Formula & Space group & Case & Theory & Remark & Result \\
\hline
TaNb2Fe8Al & P3m1 & Co substituting for Fe (site 2 of 4), 1 in 24 & PBEsol & doubtful & electronic density of states near the Fermi level (within about 0.4 eV) 1.185 states/eV per atom; spin polarization around the Fermi energy -0.93 %; M_tot per cell 12.36 μ_B; largest atomic spin magnetic moment 1.111 μ_B \\
AlGaPdLa & R3m, #160 & - & vdW-DF2 & - & electronic density of states near the Fermi level (within about 0.4 eV) 0.720 states/eV per atom \\
SnZnMg2Se4 & I-42m, #121 & - & HSE06 & - & directional harmonic mean hole mass ⟨1/mh*⟩⁻¹ 0.672 m_0 \\
CoMnGe & P-62m, #189 & - & r2SCAN & doubtful: it relaxed to a cell whose proportions differ from the given one's by over 8%; without LO-TO splitting & highest phonon wavenumber at q = 0 (without LO–TO splitting) 297 cm-1 \\